{"formula": "amorphous InGaZnO4", "case": "Zn atom (neighbours O at 1.88, 1.89, 1.97 and 2.13 Å; nearest metal Ga at 2.92 Å; 4.53 Å from the defect) at an O vacancy (charge +1; the missing O was bonded to 1 Ga and 2 Zn; nearest metals Zn at 1.8 Å, Ga at 1.8 Å, Zn at 2.3 Å, Zn at 2.6 Å and Zn at 3.2 Å)", "xc": "LAK on r2SCAN geometries", "remark": "a learned potential made the glass; it may ionize in a larger cell; this form is never the stable one in HSE06", "net s spin on the atom (in its PAW sphere) [electrons]": 0.004, "net p spin on the atom (in its PAW sphere) [electrons]": 0.003, "net d spin on the atom (in its PAW sphere) [electrons]": 0.001}
{"formula": "glassy Ga₂O₃", "case": "O atom (neighbours Ga at 1.87 Å (which has 4 O), Ga at 1.98 Å (5 O), Ga at 2.10 Å (6 O); 3.21 Å from the defect) at an O vacancy (charge +1; the missing O was bonded to 3 Ga; nearest metals Ga at 1.9 Å, Ga at 2.4 Å, Ga at 3.0 Å, Ga at 3.2 Å and Ga at 3.7 Å)", "xc": "HSE06 on r2SCAN geometries", "remark": "a learned potential made the glass; this form is never the stable one in HSE06", "net s spin on the atom (in its PAW sphere) [electrons]": 0.006, "net p spin on the atom (in its PAW sphere) [electrons]": 0.039}
{"formula": "amorphous GaZnO_x (Ga/Zn = 1/2)", "case": "Ga atom (neighbours O at 1.86, 1.87, 1.96 and 2.23 Å; nearest metal Zn at 2.87 Å; 1.9 Å from the defect) with the most spin in its sphere at an O vacancy (charge +1; the missing O was bonded to 2 Ga and 1 Zn; nearest metals Zn at 1.8 Å, Ga at 1.9 Å, Ga at 2.3 Å, Zn at 2.8 Å and Ga at 3.4 Å)", "xc": "LAK on r2SCAN geometries", "remark": "a learned potential made the glass; it may ionize in a larger cell; this form is never the stable one in HSE06", "net s spin on the atom (in its PAW sphere) [electrons]": 0.075, "net p spin on the atom (in its PAW sphere) [electrons]": 0.070, "net d spin on the atom (in its PAW sphere) [electrons]": 0.014}
{"formula": "amorphous GaZnO_x (Ga/Zn = 2/1)", "case": "O atom (neighbours Ga at 1.79 Å (which has 3 O), Zn at 1.91 Å (4 O), Zn at 2.07 Å (4 O); 1.72 Å from the defect) at an O vacancy holding one H (charge 0; as H on metal; the missing O was bonded to 2 Ga and 1 Zn; nearest metals Zn at 1.6 Å, Ga at 1.9 Å, Ga at 2.2 Å, Zn at 3.3 Å and Zn at 3.6 Å)", "xc": "DFT (r2SCAN)", "remark": "a learned potential made the glass; this form is never the stable one in HSE06", "net s spin on the atom (in its PAW sphere) [electrons]": 0.004, "net p spin on the atom (in its PAW sphere) [electrons]": 0.099}
{"formula": "amorphous In-Ga-Zn oxide (In:Ga:Zn = 2:1:1)", "case": "O atom (neighbours In at 2.05 Å (which has 5 O), In at 2.06 Å (5 O), In at 2.17 Å (6 O); 2.97 Å from the defect) at an O vacancy (charge +1; the missing O was bonded to 3 In and 1 Ga; nearest metals In at 1.9 Å, Ga at 2.2 Å, In at 2.7 Å, In at 3.4 Å and In at 3.6 Å)", "xc": "LAK on r2SCAN geometries", "remark": "a learned potential made the glass; this form is never the stable one in HSE06", "net s spin on the atom (in its PAW sphere) [electrons]": 0.007, "net p spin on the atom (in its PAW sphere) [electrons]": 0.060}
{"formula": "amorphous Ga-Zn oxide (Ga:Zn = 1:5)", "case": "O atom (neighbours Ga at 1.87 Å (which has 4 O), Zn at 1.95 Å (4 O), Zn at 1.97 Å (3 O); 2.95 Å from the defect) at an O vacancy (charge +1; the missing O was bonded to 1 Ga and 2 Zn; nearest metals Zn at 1.5 Å, Zn at 1.8 Å, Ga at 2.9 Å, Zn at 3.0 Å and Zn at 3.5 Å)", "xc": "HSE06 on r2SCAN geometries", "remark": "a learned potential made the glass; it may ionize in a larger cell; this form is never the stable one in HSE06", "net s spin on the atom (in its PAW sphere) [electrons]": 0.018, "net p spin on the atom (in its PAW sphere) [electrons]": 0.048}
{"formula": "amorphous In-Ga oxide (In:Ga = 1:2)", "case": "Ga atom (neighbours O at 1.81, 1.82 and 1.91 Å; nearest metal Ga at 3.18 Å; 1.68 Å from the defect) with the most spin in its sphere at an O vacancy (charge +1; the missing O was bonded to 2 In and 1 Ga; nearest metals Ga at 1.7 Å, In at 2.0 Å, In at 2.3 Å, Ga at 3.4 Å and Ga at 3.4 Å)", "xc": "HSE06 on r2SCAN geometries", "remark": "a learned potential made the glass; this form is never the stable one in HSE06", "net s spin on the atom (in its PAW sphere) [electrons]": 0.069, "net p spin on the atom (in its PAW sphere) [electrons]": 0.088, "net d spin on the atom (in its PAW sphere) [electrons]": 0.011}
{"formula": "amorphous Ga-Zn oxide (Ga:Zn = 5:1)", "case": "Ga atom (neighbours O at 1.77, 1.89 and 1.90 Å; nearest metal Ga at 2.51 Å; 2.41 Å from the defect) at an O vacancy holding one H (charge 0; as H on metal; the missing O was bonded to 3 Ga; nearest metals Ga at 1.7 Å, Ga at 1.8 Å, Ga at 2.4 Å, Ga at 3.4 Å and Ga at 3.7 Å)", "xc": "DFT (r2SCAN)", "remark": "a learned potential made the glass; this form is never the stable one in HSE06", "net s spin on the atom (in its PAW sphere) [electrons]": 0.031, "net p spin on the atom (in its PAW sphere) [electrons]": 0.076, "net d spin on the atom (in its PAW sphere) [electrons]": 0.027}
{"formula": "a-InGaZnO (In:Ga:Zn = 5:1:6)", "case": "In atom (neighbours O at 2.09, 2.10, 2.12, 2.15 and 2.28 Å; nearest metal Zn at 3.01 Å; 4.16 Å from the defect) at interstitial H (charge 0; as H on metal; nearest metals Zn at 1.8 Å, Zn at 1.9 Å, In at 2.1 Å, Zn at 2.1 Å and In at 3.2 Å)", "xc": "DFT (r2SCAN)", "remark": "a learned potential made the glass; the structure isn't a minimum in HSE06; this form is never the stable one in HSE06", "net s spin on the atom (in its PAW sphere) [electrons]": -0.002, "net p spin on the atom (in its PAW sphere) [electrons]": 0.002, "net d spin on the atom (in its PAW sphere) [electrons]": 0.003}
{"formula": "amorphous Ga-Zn oxide (Ga:Zn = 1:1)", "case": "Ga atom (neighbours O at 1.87, 1.91, 1.93, 2.06 and 2.11 Å; nearest metal Zn at 2.91 Å; 2.4 Å from the defect) at an O vacancy holding one H (charge 0; as H on metal; the missing O was bonded to 2 Ga and 2 Zn; nearest metals Zn at 1.9 Å, Zn at 2.0 Å, Ga at 2.4 Å, Ga at 2.4 Å and Zn at 3.1 Å)", "xc": "DFT (r2SCAN)", "remark": "a learned potential made the glass; this form is never the stable one in HSE06", "net s spin on the atom (in its PAW sphere) [electrons]": 0.003, "net p spin on the atom (in its PAW sphere) [electrons]": 0.004, "net d spin on the atom (in its PAW sphere) [electrons]": 0.004}
{"formula": "amorphous In-Ga-Zn oxide (In:Ga:Zn = 1:2:1)", "case": "O atom (neighbours Zn at 1.97 Å (which has 4 O), In at 2.15 Å (4 O), In at 2.23 Å (6 O), Ga at 2.28 Å (5 O); 2.28 Å from the defect) at an O vacancy (charge +1; the missing O was bonded to 1 In and 2 Zn; nearest metals Zn at 1.8 Å, In at 1.8 Å, Zn at 1.9 Å, Ga at 3.5 Å and Ga at 3.7 Å)", "xc": "HSE06 on r2SCAN geometries", "remark": "a learned potential made the glass; this form is never the stable one in HSE06", "net s spin on the atom (in its PAW sphere) [electrons]": 0.011, "net p spin on the atom (in its PAW sphere) [electrons]": 0.083}
{"formula": "amorphous In-Ga-Zn oxide (In:Ga:Zn = 2:1:3)", "case": "O atom (neighbours Zn at 1.89 Å (which has 3 O), Zn at 1.91 Å (4 O), Zn at 2.06 Å (4 O), Zn at 2.21 Å (5 O); 5.06 Å from the defect) at an O vacancy (charge +1; the missing O was bonded to 3 In and 1 Zn; nearest metals In at 2.3 Å, In at 2.4 Å, Zn at 2.5 Å, In at 2.8 Å and Ga at 3.0 Å)", "xc": "DFT (r2SCAN)", "remark": "a learned potential made the glass; this form is never the stable one in HSE06", "net s spin on the atom (in its PAW sphere) [electrons]": 0.003, "net p spin on the atom (in its PAW sphere) [electrons]": 0.063}